DFT results

crystal  space group  case  theory  remark  result  measured
polar orthorhombic HfO2  Pca21, #29  -  HSE  -  calculated Eg 6.04 eV  HfO2 (phase not stated): band gap 5.8 eV
WMo2S4Se2  Cm, #8  two-dimensional structure, 1L nanosheet  DFT-LDA  -  hole conductivity effective mass (directional harmonic mean) 0.553 m_0  -
Ti2GeSi3 (100) surface  C2, #5  4.2-Å-thick slab  GGA-PBEsol  -  density of states within about 0.2 eV of the Fermi energy 0.648 states/eV per atom  -
wurtzite CuI  -  Te_I center, substituted fraction x = 1/18  GGA-PBE  -  lattice parameter along the a axis 4.283 Å; c-axis lattice parameter 7.059 Å; per-atom volume change ΔV/V0 -0.213 %  -
Al4SnO8  C2/m, #12  neutral V_Al center (4-fold site), periodic cell with 39 atoms  GGA-PBEsol  -  mean radial displacement of the defect's first coordination shell (positive outward) 0.142 Å; largest host-atom relaxation distance 0.256 Å  -
orthorhombic PtSi  -  neutral Si_Pt center, Pt-rich case, periodic cell with 32 atoms  GGA-PBE  doubtful: it includes the strain energy of another functional's geometry  defect formation energy 4.46 eV  -
gamma-InSe  R3m, #160  two-dimensional structure, 1L nanosheet  PBE0@PBE  -  calculated min. direct gap 3.058 eV  bulk InSe (rhombohedral, R3m): smallest direct gap 1.35 eV
SrCu2Sb2  P4/nmm, #129  neutral V_Cu center (4-fold site), 30 atoms per supercell, pure elements as reference  rSCAN  doubtful: it includes the strain energy of another functional's geometry  defect formation energy 0.18 eV  -
VO2(R)  -  -  GGA-PBE  -  lattice parameter along the a axis 4.588 Å; c-axis lattice parameter 2.844 Å; density 4.603 g/cm^3; mean nearest-neighbor separation 1.925 Å; minimum nearest-neighbour distance 1.925 Å  a = 4.53, c = 2.869 Å (VO2 (R), rutile, polycrystal), density 4.65 g/cm³ (C4 (rutile type))
orthorhombic ZnGeN2  Pna21  (100) surface, 5.5 Å film  optB88-vdW  -  conduction band minimum below the vacuum level 4.45 eV  -
BiSb3Se3Te3  Cm, #8  two-dimensional structure, 1L nanosheet  PET-MAD-S 1.6+D3(BJ) (machine-learned potential)  -  cleaving energy 0.34 J m⁻²  -
Al4As2PSb  Pm, #6  -  PET-OMAD-S (machine-learned potential)  -  ΔHf -0.36 eV per atom  -
Hf3CN2  P-3m1, #164  -  GGA-PBE  -  wavenumber of the lowest-lying optical phonon at the Brillouin zone centre (negative if imaginary) 99.22 cm⁻¹  -
MoN  P63/mmc, #194  P_N center, substituted fraction x = 1/16  DFT-LDA  -  density of states within about 0.4 eV of the Fermi energy 0.425 states/eV per atom  -
Sn2GeSi  R3m  (11-20) surface, 4.2 Å film, hydrogen-capped  GGA-PBEsol  -  calculated Eg 1.63 eV  -
Ni2In3 (0001) surface  P-3m1, #164  10.6-Å-thick slab  GGA-PBEsol  -  surface energy per unit area 1.21 J m⁻²  -
Ge2PbC3  P3m1, #156  two-dimensional structure, 1L nanosheet  rev-vdW-DF2  -  cleaving energy 0.44 J m⁻²  -
Pt2SSe3  P3m1, #156  Cl_S center, substituted fraction x = 1/4  r2SCAN+rVV10  doubtful: it includes the strain energy of another functional's geometry  ΔE_sub 0.31 eV  -
AlInN2  P4/mmm, #123  -  LAK  doubtful: it includes the strain energy of another functional's geometry  energy of mixing ΔE_mix (reference states: AlN and InN, both in space group Fm-3m) 346.8 meV/atom  -
La2Co3  Cmce  (110) surface, 6.4 Å film  MACE-MPA-0 (machine-learned potential)  -  surface energy per unit area 1.05 J m⁻²  -
Bi3GaO6  R3, #146  -  rSCAN  doubtful: it includes the strain energy of another functional's geometry  ΔHf -1.40 eV per atom  -
Ni9Al2Ge (0001) surface  P-3m1, #164  18.3-Å-thick slab  r²SCAN  doubtful: it includes the strain energy of another functional's geometry  surface energy per unit area 2.17 J m⁻²  -
TiSnO4 (010) surface  Cmmm, #65  10.1-Å-thick slab  DFT-LDA  -  surface energy per unit area 1.06 J m⁻²  -
Mg4Zn3CdTe8  R3m, #160  -  r²SCAN  -  calculated Eg 1.88 eV  -
rock-salt TiN  -  Ta_Ti center, substituted fraction x = 1/16  PET-MAD-S 1.6 (machine-learned potential)  -  ΔE_sub 1.72 eV  -
cotunnite-type BaH2 (100) surface  -  13.3-Å-thick slab  vdW-DF-cx  doubtful: it includes the strain energy of another functional's geometry  surface energy per unit area 0.56 J m⁻²  -
HfWCN  P3m1, #156  neutral C_N center, 36 atoms per supercell, pure elements as reference  WC  doubtful: it includes the strain energy of another functional's geometry  defect formation energy 2.02 eV  -
Sc2Ni2Sn (100) surface  P4/mbm, #127  10.5-Å-thick slab  r²SCAN  doubtful: it includes the strain energy of another functional's geometry  surface energy per unit area 1.53 J m⁻²  -
LiY3S3Se2  P-62m, #189  -  MACE-MPA-0 (machine-learned potential)  -  bulk elastic modulus 38 GPa  -
In2SeS  P-3m1, #164  two-dimensional structure, 2L  PBE+D3(BJ)  -  mean nearest-neighbor separation 2.596 Å; thickness t measured between outermost atomic centres 13.44 Å; mean spacing of neighbouring layers 8.069 Å  -
chalcopyrite CdGeAs2 (110) surface  -  8.6-Å-thick slab  BLYP  -  conduction band minimum below the vacuum level 4.10 eV  -
MgCuZn  Imma, #74  -  r²SCAN  -  density of states within about 0.4 eV of the Fermi energy 0.239 states/eV per atom  -